DFT results

CH3 on the 0.25 ML fcc-O (2×2) precovered Ir(111) surface, molecular adsorbate, areal density 0.98 nm⁻² by rev-vdW-DF2 -> d_min(C_ads-Ir_surf) 2.12 Å